First-principles data

SrCa₂PbTe₃Se (space group Pm, #6); AM05; ΔE_mix vs. P2/m SrCa₂PbTe₄ and P2/m SrCa₂PbSe₄ 18.85 meV atom⁻¹